Calculated properties

crystal  symmetry  system  theory  remark  result  experiment
HfS₂Si₂Zr  Imma  -  HSE06 hybrid DFT  -  computed energy band gap 0.00 eV  -
CoRuSb₂Si₂(11-20)  R3m  4.2 Å thick film  DFT (PBEsol)  -  density of states within about 0.2 eV of the Fermi energy 0.543 states/eV per atom  -
InAlPAs  R3m  neutral Al vacancy, 28-atom cell, from the pure elements  MACE-MPA-0+D3(BJ) (machine-learned potential)  -  ΔE_f 2.88 eV  -
C54-titanium disilicide(010)  -  6.1 Å thick film  PET-MAD-S 1.6 (machine-learned potential)  -  specific surface energy 1.99 J m⁻²  -
HfO₁₀ScY₃Zr  Cm  -  r2SCAN meta-GGA  -  mean atomic volume 15.0 Å^3/atom  -
ordered Mg₀.₅Zn₀.₅O(100)  Cmmm  11.6 Å thick film  rigid-ion Morse (force field)  -  specific surface energy 2.90 J m⁻²  -
GaSbTe₃  R3m  -  PBE+D3(BJ)  -  mean atomic volume 28.6 Å^3/atom  -
cubic strontium fluoride(111)  Fm-3m  6.8 Å thick film  rev-vdW-DF2  -  valence band maximum below the vacuum level 7.83 eV  SrF2 (Fm-3m): ionisation energy 10.96 eV (printed as work function, Fermi energy plus half the gap)
MgAgAs-type AuPbY  -  -  DFT (PBE)  doubtful: it includes the strain energy of another functional's geometry  E_f -0.63 eV/atom  -
ZrTi₅N₆ (zirconium titanium nitride)  C2/m  (100) surface plane, 19.5 Å thick film  DFT (PBE)  -  vacuum work function 2.99 eV  -
NaBiTe₂ (sodium bismuth telluride)  R3m  (11-20) surface plane, 10.5 Å thick film  PBE0@PBE  -  electron affinity 3.56 eV  -
Hf₂S₃Se₃Ti  Cm  two-dimensional structure, 2-layer slab  rev-vdW-DF2  -  valence band maximum below the vacuum level 5.76 eV  -